Calculated properties

With transition-state theory on optB88-vdW//r2SCAN+rVV10, we obtain for the reaction AcOH → OAc* + H* (by O-H scission; AcOH = acetic acid) on clean Co(0001) (0.84 nm² cell, gas at 10 Pa) (remark: r2SCAN+rVV10 missed its lab check on sticking probabilities) an activation energy of the reaction from the adsorbed state, from the local Arrhenius slope at 250 °C of 0.35 eV, a log10 of the forward rate constant from the adsorbed state (s⁻¹) at 250 °C of 9.2, a log10(k_rev/s⁻¹) at 250 °C of 2.6 and a log10 of the probability of reaction per gas-surface collision at 250 °C of -0.7.
With transition-state theory on optB88-vdW//r2SCAN+rVV10, we obtain for the reaction CoCp(CO)2 → C7H4CoO2* + H* (by C-H scission; CoCp(CO)2 = dicarbonyl(cyclopentadienyl)cobalt) at a full inhibitor layer of (dimethylamino)trimethylsilane (bound by SiMe3(NMe2) → SiC5H14N* + ½ H2; 1.9 per nm²) on clean Ru(0001) (1.57 nm² cell, gas at 10 Pa) (remark: not checked against measurements; from a constrained structure, not a true saddle; the inhibitors move aside, over an unknown barrier; the rate leaves out the wait in a deeper state, so may be far too fast; the top may be a constrained point on the way into the layer; with estimated vibrations) an activation energy of the reaction from the adsorbed state, from the local Arrhenius slope at 250 °C of 0.92 eV, a log10 of the forward rate constant from the adsorbed state (s⁻¹) at 250 °C of 3.1, a log10(k_rev/s⁻¹) at 250 °C of -6.2 and a log10 of the probability of reaction per gas-surface collision at 250 °C of -10.4.
With transition-state theory on optB88-vdW//r2SCAN+rVV10, we obtain for the reaction [C6H4N3]* + RuO4 → [C6H4N3]O2RuO2* at a full inhibitor layer of benzotriazole (bound by benzotriazole + OH* → C6H4N3* + H2O; 2.1 per nm²), less one molecule per cell, on amorphous SiO₂ with 4.1 OH/nm² (1.45 nm² cell, gas at 10 Pa) (remark: not checked against measurements; a higher saddle may lie on the way; an unconfirmed saddle; one patch of a glass that a learned potential made; the reference layer relaxed to a lower form; the slab has a lower form; with estimated vibrations) an activation energy of the reaction from the adsorbed state, from the local Arrhenius slope at 250 °C of 0.76 eV, a log10 of the forward rate constant from the adsorbed state (s⁻¹) at 250 °C of 4.6, a log10(k_rev/s⁻¹) at 250 °C of 4.2 and a log10 of forward reaction events per site per second at 250 °C, disregarding the reverse reaction of -2.1.
Calculations on the reaction [C2H5O]* + Ru(EtCp)2 → EtCp* + [C2H5O]Ru(EtCp) (Ru(EtCp)2 = bis(ethylcyclopentadienyl)ruthenium) at a full inhibitor layer of ethanol (bound by EtOH → C2H5O* + ½ H2; 6.7 per nm²), less one molecule per cell, on bare TiN(100) (1.78 nm² cell, gas at 10 Pa) with transition-state theory on r2SCAN+rVV10 (remark: not checked against measurements; a lower path may exist; from a constrained structure, not a true saddle; its electronic state is in doubt; with estimated vibrations) yield an activation energy of the reaction from the adsorbed state, from the local Arrhenius slope at 250 °C of 5.75 eV, a base-10 logarithm of the Arrhenius A factor for reaction from the adsorbed precursor state in s⁻¹ at 250 °C of 13.5 and a log10 of the forward rate constant from the adsorbed state (s⁻¹) at 250 °C of -41.9.
Calculations on the reaction Ge-H* + Ru(tmm)(CO)3 → Ge-Ru(CO)3(tmm·H)* (Ru(tmm)(CO)3 = tricarbonyl(trimethylenemethane)ruthenium) on Si0.5Ge0.5(100)-(2×1), with one H on each dimer atom (1.22 nm² cell, gas at 10 Pa) with transition-state theory on ωB97M-V//r2SCAN+rVV10 (remark: r2SCAN+rVV10 missed its lab check on sticking probabilities; from a constrained structure, not a true saddle; one random arrangement of the alloy; with estimated vibrations) yield an activation energy of the reaction from the adsorbed state, from the local Arrhenius slope at 250 °C of 1.74 eV, a log10 of the forward rate constant from the adsorbed state (s⁻¹) at 250 °C of -4.5, a log10(k_rev/s⁻¹) at 250 °C of -9.5 and a log10 of the probability of reaction per gas-surface collision at 250 °C of -17.4.
With transition-state theory on r2SCAN+rVV10, we obtain for the reaction O-H* + Zr(NMe2)4 → O-Zr(NMe2)3* + HNMe2 (Zr(NMe2)4 = tetrakis(dimethylamido)zirconium) at a full inhibitor layer of bis(dimethylamino)dimethylsilane (bound by SiMe2(NMe2)2 + H* → SiC4H12N* + C2H7N; 2.3 per nm²), less one molecule per cell, on hydroxylated monoclinic ZrO2(-111), with 4.5 bridging OH per nm² (1.33 nm² cell, gas at 10 Pa) (remark: not checked against measurements; with estimated vibrations) an activation energy of the reaction from the adsorbed state, from the local Arrhenius slope at 250 °C of 0.44 eV, a base-10 logarithm of the Arrhenius A factor for reaction from the adsorbed precursor state in s⁻¹ at 250 °C of 13.1, a log10 of the forward rate constant from the adsorbed state (s⁻¹) at 250 °C of 8.9, a log10(k_rev/s⁻¹) at 250 °C of 8.0 and a log10 of the probability of reaction per gas-surface collision at 250 °C of 0.0.
Calculations on the reaction Mo(C6H6)2 → C12H11Mo* + H* (by C-H scission) at a full inhibitor layer of acetylacetone (enol) (bound by Hacac → C5H7O2* + ½ H2; 3.3 per nm²), less one molecule per cell, on clean Mo(110) (1.54 nm² cell, gas at 10 Pa) with transition-state theory on optB88-vdW//r2SCAN+rVV10 (remark: not checked against measurements; a spectator ligand has slipped on or left its metal; a structure isn't fully relaxed; from a constrained structure, not a true saddle; with estimated vibrations) yield an activation energy of the reaction from the adsorbed state, from the local Arrhenius slope at 250 °C of 2.19 eV, a log10 of the forward rate constant from the adsorbed state (s⁻¹) at 250 °C of -9.3, a log10(k_rev/s⁻¹) at 250 °C of -0.8 and a log10 of the probability of reaction per gas-surface collision at 250 °C of -18.0.
With transition-state theory on r2SCAN+rVV10, we obtain for the reaction O-H* + HfCl4 → O-HfCl3* + HCl at a full inhibitor layer of acetic acid (bound by AcOH + OH* → C2H3O2* + H2O; 5.6 per nm²), less one molecule per cell, on Cu₂O(100) with 5.6 bridging OH per 100 Å² (model for the native oxide on copper) (1.43 nm² cell, gas at 10 Pa) (remark: not checked against measurements; an unconfirmed saddle; with estimated vibrations) an activation energy of the reaction from the adsorbed state, from the local Arrhenius slope at 250 °C of 1.36 eV, a base-10 logarithm of the Arrhenius A factor for reaction from the adsorbed precursor state in s⁻¹ at 250 °C of 13.1, a log10 of the forward rate constant from the adsorbed state (s⁻¹) at 250 °C of 0.0 and a log10 of the probability of reaction per gas-surface collision at 250 °C of -0.1.
Calculations on the reaction N-H* + HfCl4 → N-HfCl3* + HCl at a full inhibitor layer of butanoic acid (bound by nPrCOOH + NH2* → C4H7O2* + NH3; 4.3 per nm²), less one molecule per cell, on non-crystalline Si₃N₄ with 4.3 surface NH₂ and 4.3 surface NH per square nanometer (1.16 nm² cell, gas at 10 Pa) with transition-state theory on r2SCAN+rVV10 (remark: not checked against measurements; its edge-sharing tetrahedra may be unusually reactive; one patch of a glass that a learned potential made; the slab has a lower form; with estimated vibrations) yield an activation energy of the reaction from the adsorbed state, from the local Arrhenius slope at 250 °C of 1.63 eV, a base-10 logarithm of the Arrhenius A factor for reaction from the adsorbed precursor state in s⁻¹ at 250 °C of 13.1, a log10 of the forward rate constant from the adsorbed state (s⁻¹) at 250 °C of -2.6, a log10(k_rev/s⁻¹) at 250 °C of 8.0 and a log10 of the probability of reaction per gas-surface collision at 250 °C of -5.7.
With transition-state theory on rev-vdW-DF2//r2SCAN+rVV10, we obtain for the reaction O-H* + Ru(PhEt)(Et-chd) → O-Ru(PhEt)(Et-chd·H)* (Ru(PhEt)(Et-chd) = (1-ethyl-1,4-cyclohexadiene)(ethylbenzene)ruthenium) on amorphous Ta₂O₅ with 4.7 OH/nm² (1.27 nm² cell, gas at 10 Pa) (remark: this method missed its lab check on sticking probabilities; a lower path may exist; a structure isn't fully relaxed; one patch of a glass that a learned potential made; the slab has a lower form; with estimated vibrations) an activation energy of the reaction from the adsorbed state, from the local Arrhenius slope at 250 °C of 0.68 eV, a log10 of the forward rate constant from the adsorbed state (s⁻¹) at 250 °C of 5.2 and a log10 of forward reaction events per site per second at 250 °C, disregarding the reverse reaction of 1.6.
With transition-state theory on optB88-vdW//r2SCAN+rVV10, we obtain for the reaction Hf(MeCp)2Me(OMe) → C14H19HfO* + H* (by C-H scission; Hf(MeCp)2Me(OMe) = methoxo(methyl)bis(methylcyclopentadienyl)hafnium) at a full inhibitor layer of trimethoxy(propyl)silane (bound by Si(nPr)(OMe)3 → SiC5H13O2* + CH2O* + ½ H2; 2.0 per nm²) on clean W(110) (1.48 nm² cell, gas at 10 Pa) (remark: not checked against measurements; the reference layer relaxed to a lower form; with estimated vibrations) an activation energy of the reaction from the adsorbed state, from the local Arrhenius slope at 250 °C of 1.83 eV, a log10 of the forward rate constant from the adsorbed state (s⁻¹) at 250 °C of -7.0 and a log10 of the probability of reaction per gas-surface collision at 250 °C of -13.5.
With transition-state theory on r2SCAN+rVV10, we obtain for the reaction [C4H9S]* + HfCpCl3 → Cl* + [C4H9S]Hf(C5H5)Cl2 (HfCpCl3 = trichloro(cyclopentadienyl)hafnium) at a full inhibitor layer of butanethiol (bound by BuSH → C4H9S* + ½ H2; 6.1 per nm²) on bare Cu(111) (1.48 nm² cell, gas at 10 Pa) (remark: not checked against measurements; a surface atom is drawn up, over an unknown barrier; an inhibitor lifts off the surface, over an unknown barrier; from a constrained structure, not a true saddle; with estimated vibrations) an activation energy of the reaction from the adsorbed state, from the local Arrhenius slope at 250 °C of 3.41 eV, a base-10 logarithm of the Arrhenius A factor for reaction from the adsorbed precursor state in s⁻¹ at 250 °C of 12.7, a log10 of the forward rate constant from the adsorbed state (s⁻¹) at 250 °C of -20.1 and a log10 of the probability of reaction per gas-surface collision at 250 °C of -35.5.
With transition-state theory on HSE06-D3(BJ)//r2SCAN+rVV10, we obtain for the reaction [C2H3O2]* + MoCp2H2 → H* + [C2H3O2]MoH(C5H5)2* (MoCp2H2 = bis(cyclopentadienyl)dihydridomolybdenum) at a full inhibitor layer of acetic acid (bound by AcOH + OH* → C2H3O2* + H2O; 5.4 per nm²) on amorphous Al₂O₃ with 7.2 OH/nm² (1.11 nm² cell, gas at 10 Pa) (remark: not checked against measurements; a higher saddle may lie on the way; an unconfirmed saddle; one patch of a glass that a learned potential made; other bonds change too; the reference layer relaxed to a lower form; the slab has a lower form; with estimated vibrations) an activation energy of the reaction from the adsorbed state, from the local Arrhenius slope at 250 °C of 3.55 eV, a log10 of the forward rate constant from the adsorbed state (s⁻¹) at 250 °C of -21.9, a log10(k_rev/s⁻¹) at 250 °C of -2.3 and a log10 of forward reaction events per site per second at 250 °C, disregarding the reverse reaction of -29.6.
Calculations on the reaction O-H* + MoCl5 → O-MoCl4* + HCl at a full inhibitor layer of 3-hexyne (bound by hexyne + H* → C6H11*; 2.5 per nm²) on amorphous HfO₂ with 6.7 OH/nm² (1.19 nm² cell, gas at 10 Pa) with transition-state theory on rev-vdW-DF2//r2SCAN+rVV10 (remark: not checked against measurements; an unconfirmed saddle; one patch of a glass that a learned potential made; the adsorbed precursor is ionized, so this holds only at about one per cell; with estimated vibrations) yield an activation energy of the reaction from the adsorbed state, from the local Arrhenius slope at 400 °C of 0.90 eV and a log10 of the forward rate constant from the adsorbed state (s⁻¹) at 400 °C of 5.1.
Calculations on the reaction Cl* + Ge2H6 → H* + GeH2(GeH3)Cl on Si(100)-(2×1) with Cl-Si-Si-Cl surface dimers (one Cl per dimer atom) (1.18 nm² cell, gas at 10 Pa) with transition-state theory on HSE06-D3(BJ)//r2SCAN+rVV10 (remark: r2SCAN+rVV10 missed its lab check on sticking probabilities) yield an activation energy of the reaction from the adsorbed state, from the local Arrhenius slope at 250 °C of 1.49 eV, a log10 of the forward rate constant from the adsorbed state (s⁻¹) at 250 °C of -2.9, a log10(k_rev/s⁻¹) at 250 °C of 1.8 and a log10 of the probability of reaction per gas-surface collision at 250 °C of -16.2.
With transition-state theory on r2SCAN+rVV10, we obtain for the reaction Hf(NMe2)4 → C8H23HfN4* + H* (by C-H scission; Hf(NMe2)4 = tetrakis(dimethylamido)hafnium) at a full inhibitor layer of pyridine (bound by pyridine → C5H4N* + H*; 3.8 per nm²) on clean C54-TiSi₂(001) (1.57 nm² cell, gas at 10 Pa) (remark: not checked against measurements; the slab has a lower form; with estimated vibrations) an activation energy of the reaction from the adsorbed state, from the local Arrhenius slope at 250 °C of 2.48 eV, a base-10 logarithm of the Arrhenius A factor for reaction from the adsorbed precursor state in s⁻¹ at 250 °C of 8.1, a log10 of the forward rate constant from the adsorbed state (s⁻¹) at 250 °C of -15.8, a log10(k_rev/s⁻¹) at 250 °C of 1.8 and a log10 of the probability of reaction per gas-surface collision at 250 °C of -28.8.